| formula | space group | case | theory | remark | result |
|---|---|---|---|---|---|
| ordered AlSe₀.₇₅S₀.₂₅ | P3m1, No. 156 | +1% uniaxial strain along [11-20], other dimensions held | PET-OMAD-S+D3(BJ) (machine-learned potential) | - | E(ε) − E(0) 0.530 meV per atom; σ (uniaxial, tension positive) 0.819 GPa |
| NiPtFeMn | Cmmm, No. 65 | at 4.5 GPa | DFT (r2SCAN) | - | D(E) averaged from about 0.2 eV below to about 0.2 eV above E_F 0.739 states/eV per atom; DOS spin polarization near E_F -5.75 %; largest local magnetic moment (spin contribution) 2.994 μB |
| ordered Sn₀.₅Ge₀.₅O₂ | Pmn2₁, No. 31 | -2% uniaxial strain along [100] | mBJ | - | effective mass of electrons 0.28 m_0 |
| ordered GeS₁.₅Se₀.₅ | - | isolated sheet, on the lattice of Sn2S3Se | DFT (PBEsol) | doubtful | valence band maximum below the vacuum level 6.44 eV |
| AlCl₃ | C2/m, No. 12 | +2.4% biaxial strain in the (001) plane | PBE+D3(BJ) | - | directional harmonic mean hole mass ⟨1/m_h*⟩⁻¹ 1.692 m_0; E(ε) − E(0) 7.305 meV per atom; ⟨σ_∥⟩ (tension positive) 2.085 GPa |
| AlTi₃B | Pm-3m, No. 221 | - | rVV10 | - | D(E) averaged from about 0.2 eV below to about 0.2 eV above E_F 0.615 states/eV per atom |
| YAsGa₄Al₂N₈ | I-4m2, No. 119 | - | PET-OMat-S (machine-learned potential) | - | average volume per atom 12.7 Å^3/atom |
| ordered Cd₂Sn₀.₅Si₀.₅O₄ | F-43m, No. 216 | - | DFT (PBE) | - | isotropic Poisson ratio (VRH) 0.376; longitudinal acoustic velocity (polycrystalline average) 5.275 km/s; isotropic aggregate V_S 2.350 km/s; elastic Debye temperature θ_D 332.4 K |
| δ-WN | P-6m2 | +2% biaxial strain in the (0001) plane | DFT-LDA | - | D(E) averaged from about 0.2 eV below to about 0.2 eV above E_F 0.484 states/eV per atom; avg. Fermi velocity v_F 7.239 10⁵ m/s; E(ε) − E(0) 17.06 meV per atom; ⟨σ_∥⟩ (tension positive) 13.10 GPa |
| Sn₂AsBr | Pmn2₁, No. 31 | +1% biaxial strain in the (010) plane | rev-vdW-DF2 | - | distance from Br to its farthest first-shell neighbor 2.923 Å; (010) out-of-plane strain -0.633 % |
| Sc2In2AlN5 | Cm | - | DFT (PBEsol) | - | heat of formation -0.93 eV/atom |
| PtNiSi2 | Pmn21 | +3% uniaxial strain along [010] | DFT (PBE) | - | cell length a 3.448 Å; lattice constant b 5.572 Å; unit-cell parameter c 5.835 Å; theoretical density 9.181 g/cc; average distance from each atom to its closest neighbor 2.370 Å; smallest first-neighbour distance of nickel 2.363 Å |
| FePd | Pm-3m | - | DFT (r2SCAN) | not the ground state | heat of formation -0.02 eV/atom |
| SnFeOs₂ | Fm-3m, No. 225 | - | PET-OMat-S (machine-learned potential) | - | longitudinal acoustic velocity (polycrystalline average) 4.648 km/s; isotropic aggregate V_S 2.263 km/s; elastic Debye temperature θ_D 304.8 K |
| CuAu-ordered In₀.₅Ga₀.₅P | P-4m2, No. 115 | -2% biaxial strain in the (001) plane | DFT (PBE) | - | cell length a 3.961 Å; unit-cell parameter c 5.870 Å; theoretical density 4.444 g/cc; average distance from each atom to its closest neighbor 2.430 Å; smallest first-neighbour distance of phosphorus 2.394 Å; distance from P to its farthest first-shell neighbor 2.540 Å |
| LaSb5O12 | R-3m | - | DFT (PBEsol) | - | effective mass of electrons 1.28 m_0 |